Computed values

S-substituted reconstructed clean monoclinic HfO2(001), with 11.4 S per nm² on O sites, recoil ejection of HfS from the surface, collective outward-normal kick to HfS including bridging ligands, 2 Hf-O, 4 Hf-S and 2 S-Hf surface bonds, Hf 1.36 Å below the highest atom, 1.06 nm² cell, 0 K / r2SCAN+rVV10 on r2SCAN geometries (remark: not checked against measurements) / frozen-fragment dissociation energy for loss of neutral HfS: 16.07 eV
Si(111), with one Cl on each top Si atom, then modified (Cl replaced by F: 2.6 per nm²), recoil ejection of SiF from the surface, kick along the outward normal to the group SiF as a whole, which has 3 Si-Si bonds to the surface and whose Si lies 2.06 Å below the highest atom, 1.15 nm² cell at 0 K / RPBE on r2SCAN geometries (remark: the same calculation in r2SCAN missed its lab check on differences between elements' cohesive energies) / frozen-fragment dissociation energy for loss of neutral SiF: 5.24 eV